First-principles data

hexagonal Bi2CoHf6 [No. 189], r2SCAN structure
functional: r2SCAN + spin-orbit coupling
product ρλ of resistivity and mean free path (constant mean free path, along a): 70.9 ×10⁻¹⁶ Ω m²
product ρλ of resistivity and mean free path (constant mean free path, along c): 7.46 ×10⁻¹⁶ Ω m²
product ρλ of resistivity and mean free path (constant mean free path, from the conductivity's mean over directions): 18.5 ×10⁻¹⁶ Ω m²

orthorhombic IrV2B2 [No. 58], r2SCAN structure, axes c < a < b
functional: r²SCAN
product ρλ of resistivity and mean free path (constant mean free path, along a): 20.2 ×10⁻¹⁶ Ω m²
product ρλ of resistivity and mean free path (constant mean free path, along b): 14.2 ×10⁻¹⁶ Ω m²
product ρλ of resistivity and mean free path (constant mean free path, along c): 9.78 ×10⁻¹⁶ Ω m²
product ρλ of resistivity and mean free path (constant mean free path, from the conductivity's mean over directions): 13.5 ×10⁻¹⁶ Ω m²

tetragonal Ag2CaGe2 [No. 139]
functional: r²SCAN
remark: not checked against measurements
product ρλ of resistivity and mean free path (constant mean free path, along a): 18.7 ×10⁻¹⁶ Ω m²
product ρλ of resistivity and mean free path (constant mean free path, along c): 11.9 ×10⁻¹⁶ Ω m²
product ρλ of resistivity and mean free path (constant mean free path, averaged over directions): 15.7 ×10⁻¹⁶ Ω m²

orthorhombic AlY3C3 [No. 51], r2SCAN structure, axes b < a < c
functional: r2SCAN + spin-orbit coupling
remark: without dispersion, so weakly bound layers or chains may lie too far apart
product ρλ of resistivity and mean free path (constant mean free path, along a): 20.4 ×10⁻¹⁶ Ω m²
product ρλ of resistivity and mean free path (constant mean free path, along b): 19.5 ×10⁻¹⁶ Ω m²
product ρλ of resistivity and mean free path (constant mean free path, along c): 45.8 ×10⁻¹⁶ Ω m²
product ρλ of resistivity and mean free path (constant mean free path, from the conductivity's mean over directions): 24.6 ×10⁻¹⁶ Ω m²

orthorhombic CuS2 (copper disulphide) [No. 58]
functional: TASK
remark: not checked against measurements
product ρλ of resistivity and mean free path (constant mean free path, along a): 9.52 ×10⁻¹⁶ Ω m²
product ρλ of resistivity and mean free path (constant mean free path, along b): 15.1 ×10⁻¹⁶ Ω m²
product ρλ of resistivity and mean free path (constant mean free path, along c): 13.6 ×10⁻¹⁶ Ω m²
product ρλ of resistivity and mean free path (constant mean free path, averaged over directions): 12.2 ×10⁻¹⁶ Ω m²

orthorhombic Bi2Zr [No. 58], r2SCAN structure, axes c < a < b
functional: HSE06
remark: without dispersion, so weakly bound layers or chains may lie too far apart
product ρλ of resistivity and mean free path (constant mean free path, along a): 145 ×10⁻¹⁶ Ω m²
product ρλ of resistivity and mean free path (constant mean free path, along b): 65.1 ×10⁻¹⁶ Ω m²
product ρλ of resistivity and mean free path (constant mean free path, along c): 82.7 ×10⁻¹⁶ Ω m²
product ρλ of resistivity and mean free path (constant mean free path, from the conductivity's mean over directions): 87.4 ×10⁻¹⁶ Ω m²

A15 IrV3 [No. 223], r2SCAN structure
functional: PBEsol
product ρλ of resistivity and mean free path (constant mean free path): 12.5 ×10⁻¹⁶ Ω m²

Sc2Ir [Fd-3m], r2SCAN structure
functional: r2SCAN + spin-orbit coupling
product ρλ of resistivity and mean free path (constant mean free path): 37.8 ×10⁻¹⁶ Ω m²